Calculated properties

PBEsol+SOC predicts that Co substituting for Mg in rock-salt MgSe (Fm-3m) (1 in 27) has a net spin moment of the cell of 2.993 μB, a largest spin moment on one atom of 2.281 μB and a largest orbital moment on one atom, in size of 0.601 μB.

HSEsol predicts that Ge substituting for Al (next to 4 P) in Al6P5As (C222) (4.17% Ge) (remark: doubtful) has a net spin moment of the cell of 0.250 μB and a largest spin moment on one atom of 0.028 μB.

r²SCAN+D3(BJ)-ATM predicts that Mg incorporated on the In sublattice (Mg_In) (next to 1 P and 3 Sb) in In₂Al₃P₃Sb₂ (No. 160) (sublattice concentration 1/8) (remark: doubtful: the moment doesn't fit the electron count, so bands are partly filled on this k-mesh) has a net spin moment of the cell of 0.549 μB and a largest spin moment on one atom of 0.069 μB.

GAM predicts that Ga incorporated on the Pd sublattice (Ga_Pd) (site 2 of 2) in Na₂Pd₃O₄ (No. 71) (sublattice concentration 1/12) (remark: doubtful: the moment doesn't fit the electron count, so bands are partly filled on this k-mesh) has a net spin moment of the cell of 0.572 μB and a largest spin moment on one atom of 0.106 μB.

DFT (PBEsol) predicts that Zn incorporated on the Na sublattice (Zn_Na) (site 1 of 2) in Na₂SrSnCl₆ (No. 146) (sublattice concentration 1/8) has a net spin moment of the cell of 1 μB and a largest spin moment on one atom of 0.477 μB.

rMS-RPBEl predicts that Mo incorporated on the Sn sublattice (Mo_Sn) in chalcopyrite ZnSnAs₂ (sublattice concentration 1/8) has a net spin moment of the cell of 2.001 μB and a largest spin moment on one atom of 1.534 μB.

r²SCAN+rVV10 predicts that W substituting for Si (site 2 of 3) in open-framework Si (Si24) (Cmcm) (1 in 36) has a net spin moment of the cell of 2 μB and a largest spin moment on one atom of 1.179 μB.

mTASK gives Hf substituting for U in U3O8 (P-62m) (11.1% Hf) a net spin moment of the cell of 3.998 μB and a largest spin moment on one atom of 0.735 μB.

vdW-DF2 predicts that Cr incorporated on the Al sublattice (Cr_Al) in delafossite CuAlO₂ (No. 166) (sublattice concentration 1/16) has a net spin moment of the cell of 3 μB and a largest spin moment on one atom of 2.768 μB.

r2SCAN meta-GGA gives Sn substituting for Bi in GdBi2O4Cl (P4/mmm) (under -3% of biaxial strain in the (001) plane, 25% Sn) a net spin moment of the cell of 13 μB and a largest spin moment on one atom of 6.866 μB.

DFT (PBEsol) gives a neutral As vacancy (site 2 of 3) in GaAl6As7 (R3) (56-atom cell) a net spin moment of the cell of 1 μB and a largest spin moment on one atom of 0.163 μB.

DFT (PBEsol) gives In incorporated on the Pb sublattice (In_Pb) in K₂H₆PbO₆ (No. 148) (sublattice concentration 1/4) (remark: doubtful: the cell isn't fully relaxed) a net spin moment of the cell of 1 μB and a largest spin moment on one atom of 0.055 μB.

TASK gives Si substituting for Ga (site 3 of 3) in Ga7AlAs8 (R3) (1 in 14) a net spin moment of the cell of 0.926 μB and a largest spin moment on one atom of 0.091 μB.

HSE06 hybrid DFT gives vanadium incorporated on the Ti sublattice in ScHf₂Zr₄Ti (No. 123) (sublattice concentration 1/4) (remark: doubtful: the cells may be in different spin or electronic states, so their differences needn't come from the stated change) a net spin moment of the cell of 0.096 μB.

PBEsol+SOC predicts that a neutral In monovacancy (V_In) (site 1 of 6) in In₆P₄AsSb (No. 156) (36-site supercell) (remark: doubtful: the moment doesn't fit the electron count, so bands are partly filled on this k-mesh) has a net spin moment of the cell of 1.699 μB, a largest spin moment on one atom of 0.177 μB and a largest orbital moment on one atom, in size of 0.006 μB.

OFR2 gives C incorporated on the N sublattice (C_N) (next to 4 Sc) in ScAlN₂ (No. 160) (sublattice concentration 1/16) a net spin moment of the cell of 0.999 μB and a largest spin moment on one atom of 0.352 μB.

HSE06 hybrid DFT gives La substituting for Er in ErS (Fm-3m) (1 in 16) (remark: not the ground state; doubtful) a net spin moment of the cell of 41.31 μB.

DFT (PBEsol) gives a neutral Cd-on-Te antisite defect (Cd_Te) (site 6 of 6) in CdHgTe₂ (No. 156) (36-site supercell) (remark: doubtful) a net spin moment of the cell of 0.433 μB and a largest spin moment on one atom of 0.048 μB.

DFT (PBEsol) predicts that N incorporated on the O sublattice (N_O) (site 4 of 4) in Mg₃Zn₄O₇ (No. 44) (sublattice concentration 1/14) has a net spin moment of the cell of 1 μB and a largest spin moment on one atom of 0.485 μB.

DFT (PBEsol) gives Al incorporated on the Mn sublattice (Al_Mn) in TlCuMnSe₂ (No. 119) (sublattice concentration 1/5) (remark: not the ground state) a net spin moment of the cell of 19 μB and a largest spin moment on one atom of 3.956 μB.

rVV10 predicts that a neutral S self-interstitial (Sᵢ) in MnS₂ (No. 6) (24-site supercell) has a net spin moment of the cell of 0.009 μB and a largest spin moment on one atom of 2.461 μB.

DFT (PBEsol) predicts that Co incorporated on the Al sublattice (Co_Al) (site 3 of 3) in Al₄CO₄ (No. 36) (sublattice concentration 1/16) has a net spin moment of the cell of 4 μB and a largest spin moment on one atom of 2.583 μB.

r2SCAN meta-GGA predicts that Ca incorporated on the Na sublattice (Ca_Na) in NaLi₂LaBi₂ (No. 12) (sublattice concentration 1/4) (remark: doubtful) has a net spin moment of the cell of 0.332 μB and a largest spin moment on one atom of 0.044 μB.

mTASK predicts that a neutral Al monovacancy (V_Al) in In₃AlN₄ (No. 25) (32-site supercell) has a net spin moment of the cell of 3 μB and a largest spin moment on one atom of 0.608 μB.